Simulation summary

[r²SCAN+U] Ga4VO8 in C2/m: bulk over shear modulus = 2.16, longitudinal sound speed = 7.30 km/s, transverse sound speed = 3.90 km/s, mean sound speed = 4.36 km/s, Debye temperature = 583 K, minimum lattice thermal conductivity = 1.7 W/(m K)
[r²SCAN] Hf4InC2P in P-6m2 (remark: metallic, and in good metals electrons carry most of the heat): bulk over shear modulus = 1.44, longitudinal sound speed = 5.20 km/s, transverse sound speed = 3.12 km/s, mean sound speed = 3.46 km/s, Debye temperature = 405 K, minimum lattice thermal conductivity = 0.99 W/(m K)
[r²SCAN] ordered Zr3In0.75Ga0.25 in P4/mmm (remark: metallic, and in good metals electrons carry most of the heat): bulk over shear modulus = 1.83, longitudinal sound speed = 4.93 km/s, transverse sound speed = 2.77 km/s, mean sound speed = 3.08 km/s, Debye temperature = 328 K, minimum lattice thermal conductivity = 0.75 W/(m K)
[r²SCAN+U] Gd3FeO6 in Cmc21: bulk over shear modulus = 2.36, longitudinal sound speed = 5.47 km/s, transverse sound speed = 2.85 km/s, mean sound speed = 3.19 km/s, Debye temperature = 394 K, minimum lattice thermal conductivity = 1.1 W/(m K)